## Ag(111) on LiF(001) (rock salt structure)
r²SCAN+rVV10 results
interfacial spacing d: 2.98 Å

## Sc3ReO (scandium rhenium oxide) (C2/m)
r²SCAN results
first-stage gravimetric Mg uptake capacity: 5.7 %

## La2Zr2O7(110)/GaP(110)
r²SCAN+rVV10 with HSE06 band edges results
VBO (La2Zr2O7 − GaP): -2.64 eV
CBO (La2Zr2O7 − GaP): 0.695 eV

## LaScO3/CaZr0.75Ti0.25O3 on LaScO3(001)
a dielectric-dependent hybrid+SOC results
remark: this method failed a lab check: barrier for electrons
CBO (CaZr0.75Ti0.25O3 − LaScO3): -1.61 eV